r2SCAN+rVV10 predicts that the ligand transfer F* + BCl3 → Cl* + BFCl2, which hands Cl to a top Si atom (originally bonded to 3 O and 1 F) on amorphous SiO2 surface with an F coverage of 4.1 nm⁻² (surface unit cell of 1.45 nm²) (remark: one patch of a glass that a learned potential made) has a r(Cl-Si) at the TS, bond formed of 2.34 angstrom, a r(B-F) at the TS, bond formed of 1.52 angstrom, a B-Cl separation at the saddle point (bond broken in the reaction) of 1.97 angstrom, a F-Si separation at the saddle point (bond broken in the reaction) of 1.85 angstrom and a lower bound on the imaginary-mode wavenumber of the transition state of 86 cm-1. B3LYP-D4/C-PCM predicts that the aqueous cleavage of the Si-O bond of Si(OH)F2-OSi(OH)3 (a cluster model of SiO2) by HF (3 further explicit waters, etchant at 1 mol/L, associative path) (remark: this method missed its lab check) has an increase in Gibbs energy at 25 °C across the pair of points setting the barrier in ωB97M-V of 22.1 kJ mol⁻¹. ωB97X-D3(BJ) gives gaseous MoF3Cl2 (name: dichlorotrifluoromolybdenum) a maximum bond angle θ(Cl-Mo-F) of 177 deg, a smallest ∠(F–Mo–F) of 88 deg and a largest ∠F–Mo–F of 133 deg. ωB97M-V/C-PCM//B3LYP-D4 predicts that the aqueous cleavage of the In-Sb bond of InCl2(H2O)-SbH2 (a cluster model of InSb) by HBr (3 further explicit waters, etchant at 1 mol/L, its parts already together, a path on which the metal first binds the new group) (remark: this method missed its lab check; the metal has fewer neighbors than in many solids, so may react far more easily than its film; the metal may hold too few waters; ωB97M-V's barriers on metals are below measured ones) has a largest free energy barrier at 25 °C measured from the reactants or any preceding minimum of 87.7 kJ mol⁻¹ and a decadic logarithm of the Eyring–Polanyi rate per bond in s⁻¹ at 25 °C with the pre-formed etchant complex at 1 mol dm⁻³ of -2.6. r2SCAN on HSE06 geometries gives a boron–nitrogen divacancy (Vac_B–Vac_N) in cubic boron nitride (charge -1, spin 1/2, about Cs symmetry, nucleus: N with 4 B at 1.56 to 1.59 Å, 2.44 Å from the atom with the most spin) (remark: in a test radical the isotropic part was over 25% off the all-electron value) an isotropic part of the nitrogen-14 hyperfine tensor of 7.52 MHz and a dipolar hyperfine coupling T of ¹⁴N (A∥ = A_iso + 2T) of 2.33 MHz. B2GP-PLYP-D3(BJ)//ωB97X-D3(BJ) predicts that the gas-phase dissociative electron attachment e⁻ + SiMe2(NiPr2) → SiMe2 + NiPr2⁻ (remark: not checked against measurements) has a thermochemical threshold at 0 K of 2.11 eV. one-shot HSE06 on r2SCAN+rVV10 orbitals and geometries predicts that a free-standing (010) film of 5 cation layers cut from monoclinic (P21/c) ZrO2 (bare) (remark: not checked against measurements; it may have no barrier to the lower form; only metastable; the k-mesh can miss a band edge) has an electron affinity from the bulk band edge for the surface with the higher vacuum level of 3.52 eV and a bulk-based EA of the surface with the lower E_vac of 3.37 eV. HSE06//r2SCAN+rVV10 predicts that the reaction H(g) → H(surface) on Si(110) bearing one H per top Si atom, following adsorption of 9.6 H per nm² (surface unit cell of 1.25 nm²) (remark: r2SCAN+rVV10 missed its lab check on metals; a rebuilt layer, which a real surface needn't reach) has a mean ΔE_rxn from zero up to this coverage of -2.19 eV. r2SCAN predicts that an As dangling bond backed by one As atom, one Ga atom and one In atom near the Al2O3 interface with the As-terminated (001) face of In0.5Ga0.5As (1.4 Å into the In0.5Ga0.5As from interface 2, the lower As-terminated (001) face of In0.5Ga0.5As against Al2O3, total charge 0, reaction: As-H → bare As + H on a nearby anion) (remark: one path at one site in one model; not checked against measurements) has a forward barrier height of 0.63 eV, a reverse activation energy of 0.10 eV and a total-energy change from initial to final state of 0.53 eV. LAK + Landauer transport predicts that the CsCl-type RhAl(110) / C11b WSi2(110) junction (listed from the bottom up, matched at 11:8 surface cells, strained by up to 2.1%, each crystal's close-packed rows turned from the last one's by 13°) (remark: the same calculation in r2SCAN missed its lab check on sharp joins of pure metals; an idealized interface; sensitive to the cell, as the crystal has few channels) has an AR of 16.0 fΩ m², a mean electron reflection probability 1 − ⟨T⟩, incident from the bottom RhAl lead of 88.4 %, a ⟨R⟩ from the top WSi2 side of 62.7 % and a ballistic Landauer conductance per unit area of 0.04719 ×10¹⁵ S/m². scalar-relativistic LDA predicts that an isolated system of one neutral ruthenium atom and one neutral indium atom (lowest state found, E(AB) − E(A) − E(B)) (remark: not checked against measurements) has an interatomic potential at 2.4 Å of -3.019 eV. RPBE//r2SCAN+rVV10 gives the reaction 1/2 O2(g) → O(surface) on O-covered W(110) at a coverage of 3.5 O atoms/nm², starting from the clean surface (surface unit cell of 0.85 nm²) (remark: r2SCAN+rVV10 missed its lab check) a mean ΔE_rxn from zero up to this coverage of -3.88 eV and an average ΔE of reaction over the coverage range from 1.2 per nm² to the present coverage of -3.92 eV. CCSD(T)//ωB97X-D3(BJ) gives the electron-induced dipolar dissociation of gaseous GeH(NH2)2 into GeH(NH2)⁺ and NH2⁻ (remark: not checked against measurements) a thermochemical threshold at 0 K of 9.85 eV. r2SCAN molecular dynamics predicts that one impact of a neutral 6.8 eV Xe atom on pristine platinum (111) surface (incidence angle 30° from the surface normal, impact parameters 0.85 and 1.93 Å to two top-layer Pt atoms, slab at 0 K) (remark: one trajectory, not a mean) has a maximum Xe penetration depth (measured from the highest target atom, negative above it) of -1.63 angstrom, a minimum projectile–Pt distance along the trajectory of 2.17 angstrom and a maximum Pt recoil energy in the slab of 1.84 eV. rev-vdW-DF2//r2SCAN+rVV10 gives the reaction N-H* + RuCpEt(CO)2 → N-RuEt(CO)2* + CpH (RuCpEt(CO)2 = dicarbonyl(cyclopentadienyl)(ethyl)ruthenium) at a full inhibitor layer of acetylacetone (enol) (bound by Hacac + NH2* → C5H7O2* + NH3; 3.4 per nm²), less one molecule per cell, on amorphous Si3N4 film surface with NH2 and NH site densities of 4.3 and 4.3 nm⁻², respectively (1.16 nm² surface unit cell) (remark: not checked against measurements; its edge-sharing tetrahedra may be unusually reactive; one patch of a glass that a learned potential made; the slab has a lower form) a reaction energy from the separated reactants to the adsorbed products of 1.57 eV. r2SCAN+rVV10 gives intralayer Pt interstitial in free-standing monolayer 2H-WSe2 (remark: the same atoms are lower as another defect; not checked against measurements) an E^f[D^0] with fcc Pt as the Pt reservoir of 4.41 eV. RPBE//rev-vdW-DF2 predicts that the Ru(10-11) surface with adsorbed 1,3-cyclohexadiene (0.93 nm² cell, chd: 1,3-cyclohexadiene) (remark: not checked against measurements) has an average adsorption energy per adsorbate at a coverage of 2.2 nm⁻² (negative if bound) of -0.58 eV and an average adsorption energy per adsorbate at a coverage of 3.2 nm⁻² (negative if bound) of -0.17 eV. r2SCAN+rVV10 gives the reaction H* + H* → H2(g) (recombinative desorption) at neighbouring atoms of two dimers in one row (Ge-H and Ge-H) on H-covered Ge(001)-2×1, strained by −3.0% in its plane (2.41 nm² cell) a ZPE correction to E_a of -0.07 eV and a difference in zero-point energy between the separated products and the reactant state (products minus reactant) of -0.14 eV. rev-vdW-DF2 on r2SCAN+rVV10 geometries gives one Li atom on a free-standing 1H-MoSe2 monolayer with an Se tetravacancy, two adjacent sites vacant in both the top and bottom faces (remark: not checked against measurements; assumes that the spin changes freely) a ΔE‡ for passage through the sheet, relative to the landing site of 1.41 eV. ωB97X-D3(BJ) predicts that gaseous InBr3(py)⁺ (doublet, cation of: tribromo(pyridine)indium) has a maximum bond angle θ(Br-In-N) of 111 deg. r2SCAN + SOC + Boltzmann transport with a constant mean free path predicts that Cu3Sn in P63/mmc (r2SCAN-relaxed structure) (remark: the same calculation in r2SCAN missed its lab check) has an apparent carrier density 1/(e·abs(⟨R_H⟩)) at 295 K of 3.85 ×10²² cm⁻³ and a carrier Hall mobility normalised to a mean free path of 1 nm at 295 K of 1.63 cm² V⁻¹ s⁻¹. BEEF-vdW on rev-vdW-DF2 geometries gives an ordered monolayer of the phosphonic acid C6H7O3P (R-PO(OH)2 → RPO3H* + ½ H2, R = phenyl) on pristine (110) facet of Ta (4.35 × 10¹⁴ molecules/cm², 2 per cell) (remark: not checked against measurements) a monolayer formation energy per molecule from the uncoated substrate and the vapor (negative values favorable) of -2.86 eV and a work function of the bare surface of 5.00 eV. HSE06 ΔSCF on r2SCAN geometries predicts that Cl replacing O (Cl_O) in cuprite (dicopper oxide) (charge +1, atom: Cu with 1 O at 1.83 Å and 1 Cl at 2.13 Å, 2.1 Å from the defect) (remark: such values missed their lab check, which had only other elements) has a Cu 2p core-level shift relative to the perfect crystal of 1.24 eV. r2SCAN+rVV10 predicts that the etch reaction InF3(s) + 3 H(Me2amd)(g) → In(Me2amd)3(g) + 3 HF(g) (Me2amd = N,N'-dimethylacetamidinate) of bulk InF3 in R-3c has an energy of the overall reaction per atom removed of 3.06 eV. HSE06 on r2SCAN geometries gives an O atom (bonded to 4 In at 2.11 to 2.39 Å) in amorphous In-Ga-Zn-O (In:Ga:Zn = 10:1:1) (no defects, quench #1) (remark: such values missed their lab check; a learned potential made the glass) a ¹⁷O quadrupolar coupling constant C_Q of 3.52 MHz. HSE06 on r2SCAN geometries gives a Ga atom (bonded to 4 O; 2.70 Å from the defect) at interstitial H (charge +1; as a hydroxyl; nearest metals In at 2.6 Å, Zn at 2.6 Å, In at 2.6 Å, Ga at 2.7 Å and Zn at 2.9 Å) in a-InGaZnO4 model prepared by cooling at 3 K/ps (remark: such values missed their lab check; a learned potential made the glass; includes a lasting rearrangement of the glass) a ⁷¹Ga C_Q of 17.2 MHz. harmonic transition-state theory on r2SCAN+rVV10//rev-vdW-DF2 gives the reaction Ti(CH3CH(CH3)O)3(NH)* → Ti(CH3CH(CH3)O)2(NH)* + CH3CH(CH3)O* on N/Ti-terminated TiN(100) (remark: the same calculation in rev-vdW-DF2 missed its lab check on barriers) a lg(k_fwd/s⁻¹) at 200 °C of -2.3, a lg(k_fwd/s⁻¹) at 300 °C of 0.4, a lg(k_fwd/s⁻¹) at 400 °C of 2.2 and a 300 °C reverse rate constant per site at unit coverages, log10(k/s⁻¹) of 7.7. rev-vdW-DF2 with HSE06 band edges gives Si replacing O (Si_O) in baddeleyite-type hafnium dioxide (4e Wyckoff site, 3 Hf + 1 O neighbours, mean distance 2.19 Å, chemical potentials set to the elemental phases) (remark: an unsure finite-size correction; not checked against measurements) a defect formation energy E^f for a mid-gap Fermi level of 6.91 eV and a most stable charge state with the Fermi level at midgap of 4 e. r2SCAN+rVV10//rev-vdW-DF2 predicts that C(ads) on Mo(111) (remark: the same calculation in rev-vdW-DF2 missed its lab check) has a reaction energy of formation from gaseous CH4 and gaseous H2 of 1.28 eV. rev-vdW-DF2 predicts that the band of the Si-H stretch of SiH bonded to three C (3 modes per cell) at the reacting site after the step Si-H* + SiMe3(NMe2) → Si-SiMe3* + HNMe2 on (0001)-oriented SiC (4H polytype) with one hydrogen atom bonded to each uppermost silicon atom (1.0 nm² supercell) (remark: the product may have lower forms) has an intensity-weighted average harmonic wavenumber of 2221 cm-1. rev-vdW-DF2 gives subsurface interstitial O under the Si-terminated C54-TiSi2(111) surface (axes a < b < c, 1.5 O atoms/nm², most stable site 2.15 to 4.3 Å deep) (remark: the clean surface is partly reconstructed) an O height above the topmost atoms of the clean surface of -3.36 angstrom, a shortest d(O–Si) of 1.80 angstrom, a shortest d(O–Ti) of 2.02 angstrom and a net charge on oxygen (Bader partitioning) of -1.59 e. LDA predicts that rutile TiO2 with 1 Mg_Ti and 1 V_O per 8-f.u. cell (lowest-energy configuration found, (001) film under 0% biaxial strain, space group Cm, ideal rutile axes with a ≤ b, single domain at 0 K and constant strain) (remark: the same calculation in r2SCAN+rVV10 missed its lab check; the cell is polar, so this may be a frozen ferroelectric's response; undoped rutile TiO2 comes out much too soft) has a relative permittivity normal to the film between −1 and +1 MV/cm of 82.2, an out-of-plane ΔP at 1 MV/cm (stiffer polarity) of 7.14 μC/cm² and a stored energy density at an out-of-plane field of 1 MV/cm in the stiffer direction of 3.46 J/cm³.